First-principles data

r2SCAN and r2SCAN+rVV10 run on Ba2InAsS5 (Cmc21) finished: largest purely electronic Pockels coefficient r_el = 0.80 pm/V
HSE06 run on hafnium sulfate (Pnma) finished: clamped-ion dielectric permittivity ε(∞) = 3.00, refractive index = 1.73, linear birefringence = 0.034, R (below E_g) = 0.072, electronic polarizability α_e = 12.2 Å³ per formula unit
r2SCAN+U run on orthorhombic holmium orthoferrite, 300 K finished: phonon frequency below which 50% of the heat is carried = 59 cm^-1, phonon frequency below which 90% of the heat is carried = 241 cm^-1
r²SCAN run on sodalite-type Sr4Al6O12S (remark: signs depend on the cell's orientation) finished: piezoelectric tensor component e14 = 0.65 C/m2